rev-vdW-DF2//r2SCAN+rVV10 gives the reaction [C4H9S]* + AlCl3 → Cl* + [C4H9S]AlCl2* at a full inhibitor layer of butanethiol (bound by BuSH → C4H9S* + ½ H2; 5.7 per nm²), less one molecule per cell, on clean Ru(0001) (supercell area of 1.57 nm²) (remark: not checked against measurements) a reaction energy from the separated reactants to the adsorbed products of -1.35 eV.

r2SCAN+rVV10//rev-vdW-DF2 predicts that *SiH2Cl2 → *SiHCl2 + *H on TaSi2(10-12) (Si-terminated) (remark: not checked against measurements) has an energy change of the surface reaction, each species adsorbed on its own of -0.46 eV.

r2SCAN on r2SCAN+rVV10 geometries gives the reaction Si-O + HF → Si-F + H-O of one molecule with one Si-O bond in amorphous Al2SiO5 (at one 1.72 Å bond picked for a low transition state, with the attacked Si bonded to 5 O, and the leaving O to 1 Si and 2 Al at angles of 98° and 132° to the bond) (remark: the same calculation in r2SCAN+rVV10 missed its lab check on reaction energies; a learned potential made the glass; the search is unsure in glasses with a metal; the molecule splits at another bond first) a ΔE_rxn (vs. free molecule + empty glass, negative = favourable) of -0.42 eV.

RPBE//r2SCAN+rVV10 predicts that the reaction MoCp2H2 → MoH(C5H5)2* + H* (MoCp2H2 = bis(cyclopentadienyl)dihydridomolybdenum) on bare Cu(111) (0.88 nm² cell) (remark: not checked against measurements) has a reaction energy from the separated reactants to the adsorbed products of 0.95 eV.

r2SCAN+rVV10//rev-vdW-DF2 gives the reaction Mo(Cp)* + O* → Mo* + cyclo[CH(O)CHCHCHCH]* on Mo(111) (remark: this method puts whole depositions too far uphill) an energy change of the surface reaction, each species adsorbed on its own of 2.05 eV.

RPBE//rev-vdW-DF2 predicts that the reaction Al(CH3CH(CH2)CH3)2F* → Al(CH3CH(CH2)CH3)2* + F* on Al/Ni-terminated NiAl(110) (remark: this method puts whole depositions too far uphill) has an energy change of the surface reaction, each species adsorbed on its own of 0.46 eV.

rev-vdW-DF2//r2SCAN+rVV10 gives the reaction O-[C3H9Si]* + HfI4 → O-HfI3* + [C3H9Si]I at a full inhibitor layer of (dimethylamino)trimethylsilane (bound by SiMe3(NMe2) + H* → SiC3H9* + C2H7N; 2.5 per nm²) on amorphous HfO2 with 6.7 OH/nm² (supercell area of 1.19 nm²) (remark: not checked against measurements; one patch of a glass that a learned potential made) an overall energy change of reaction from isolated reactants to isolated products of -0.25 eV.

r2SCAN+rVV10//rev-vdW-DF2 predicts that the reaction CH3CCHC(CH3)O* → CH3CCHCCH3* + O* on Al-terminated RuAl(100) (remark: not checked against measurements) has an energy change of the surface reaction, each species adsorbed on its own of -0.28 eV.

r2SCAN+rVV10//rev-vdW-DF2 predicts that *Al(CH3) → *Al + *CH3 on Al3Sc(111), Al/Sc-terminated (remark: this method puts whole depositions too far uphill) has an energy change of the surface reaction, each species adsorbed on its own of 0.29 eV.

r2SCAN+rVV10 predicts that the reaction Si-O + H2 → Si-H + H-O of one molecule with one Si-O bond in Si2N2O (amorphous) (averaged over 3 representative bonds) (remark: this method missed its lab check on reaction energies; a learned potential made the glass; at some sites the attacked bond doesn't fully break) has a ΔE_rxn (vs. free molecule + empty glass, negative = favourable) of 2.08 eV.

optB88-vdW//r2SCAN+rVV10 gives the reaction C3H7Cl2Si* + H2 → C3H8Cl2Si + H* at a full inhibitor layer of trichloro(propyl)silane (bound by Si(nPr)Cl3 + H* → SiC3H7Cl2* + HCl; 2.7 per nm²) on amorphous Al2O3 with 7.2 OH/nm² (supercell area of 1.11 nm²) (remark: r2SCAN+rVV10 missed its lab check on layers' densities and losses; one patch of a glass that a learned potential made; other bonds change too; the slab has a lower form) a reaction energy from the separated reactants to the adsorbed products of 1.24 eV, an overall energy change of reaction from isolated reactants to isolated products of 2.36 eV and a product desorption energy of 1.12 eV.

r2SCAN on r2SCAN+rVV10 geometries gives the reaction Si-C + HF → Si-F + H-C of one molecule with one Si-C bond in a-SiBCN containing 8 at.% H (Si28B24N54C8H10 cell) (at one 1.77 Å bond picked for a low product, with the attacked Si bonded to 2 N and 1 C, and the leaving C to 1 B and 2 Si at angles of 110° and 117° to the bond) (remark: the same calculation in r2SCAN+rVV10 missed its lab check on reaction energies; the glass is a bond-switching model; other bonds change too; this glass's gap and easiest reactions may be those of defects; the molecule splits at another bond first; the attacked bond doesn't fully break) a ΔE_rxn (vs. free molecule + empty glass, negative = favourable) of -3.40 eV.